Calculations on Sc₃PdC₄ [Immm] with r2SCAN, for the best-conducting or the mean polarisation yield a lowest plasmon energy ħω_p (highest-conductivity or averaged polarization) of 12.64 eV.
Calculations on RbAuO₂ [Cmcm] with HSE06 yield a calculated smallest direct gap of 3.76 eV.
Calculations on Cu₂ZnSnS₄ [Pmn2₁] with r2SCAN+rVV10 yield a calculated Kane energy parameter of the lowest vertical band-to-band transition of 0.87 eV.
Calculations on ordered K₀.₅Na₀.₅H [I-4m2] with r2SCAN+rVV10 yield a total magnetic moment per atom of 0.0 μ_B/atom.
Calculations on InBF₄ [Pnma] with r2SCAN yield a calculated Kane energy parameter of the lowest vertical band-to-band transition of 0.05 eV.
With the Bethe-Salpeter equation (on r2SCAN's bands), we obtain for BPO4 [Cm] (gap: G0W0) a S_1 exciton binding energy (BSE) of 1.161 eV and an exciton singlet–triplet splitting of 214.8 meV.
With r2SCAN+rVV10, we obtain for Ba₂SrUO₆ [R-3] a volume of 17 Å³ per atom.
With r2SCAN+rVV10, we obtain for Li2Ge4Te5 [P-3m1] a volume of 25 Å³ per atom.
With r2SCAN+rVV10, we obtain for BiPO₄ [P3₂21] a formation enthalpy of -2.1 eV/atom. Measurements on BiPO4 (monoclinic, P21/c) find a formation enthalpy of -1173 kJ/mol.
Calculations on Ca2ScS3 [P-3m1] with r2SCAN yield a width of the transparency window above the lowest plasmon of 0.00 eV, a bandwidth of hyperbolic dispersion of 0.62 eV, a CIELAB chroma of 30, a CIELAB L* of 31, an a* (CIE 1976 L*a*b*) of 25 and a b* (yellowness/blueness) of -16.
With PBEsol with the coupling to phonons, we obtain for CaPdCd₂ [Cmcm] an electronic specific heat coefficient γ of 6.51 mJ/(mol K²).
Calculations on GaCl [Cmcm] with r2SCAN yield an optical dielectric constant of 6.60.
Calculations on Sr2Ca2InSb [P21/m] with r2SCAN+rVV10 yield a total magnetic moment per atom of 0.0 μ_B/atom.
With r2SCAN+rVV10, we obtain for TmTe₂ [P4/nmm] a ρ of 8.39 g cm⁻³, a ΔE vs. competing phases of 77 meV per atom and a D(E_F) of 0.15 per eV per atom.
Calculations on Rb₂OsRe₂O₁₂ [I4₁/a] with r2SCAN, of the electrons alone, at long wavelengths yield an optical refractive index of 1.563 and an optical birefringence of 0.042.
Calculations on Ra2LuSbO6 [Fm-3m] with HSE06 yield a formation enthalpy of -2.7 eV/atom.
Calculations on TiWB2O8 [I-4] with r2SCAN yield a formation enthalpy of -2.4 eV/atom.
Calculations on P₄S [Amm2] with HSE06+D3 yield a formation enthalpy of 0.0 eV/atom.
With a calculation of effective masses (r2SCAN on HSE06's structure, without spin-orbit coupling), we obtain for SrCdSn₂O₆ [C2/m] a minimum eigenvalue of the hole effective-mass tensor of 1.60 m_0, a maximum eigenvalue of the hole effective-mass tensor of 29.56 m_0, a VB1–VB2 splitting at the VBM of 0.42 eV, a minimum energy separation to the next conduction band for states near the CBM of 3.74 eV and a minimum splitting between the top two valence bands near the VBM of 0.11 eV.
With HSE06, we obtain for Pb₂GeF₈ [C2/m] a calculated band-gap energy of 6.0 eV.
With r2SCAN, we obtain for BaY₂O₄ [Pnma] a static k value of 18.
With r2SCAN+D3, we obtain for SrS₂ [I4/mcm] a volume of 24 Å³ per atom.
With r2SCAN, we obtain for Cs₃Na₂TaO₅ [C2/c] a volume of 20 Å³ per atom.
Calculations on Cs₂SrCdBr₆ [P2₁/c] with r2SCAN+rVV10 yield a ρ of 4.30 g cm⁻³, a ΔE vs. competing phases of 23 meV per atom and a cohesion energy of 3.25 eV/atom.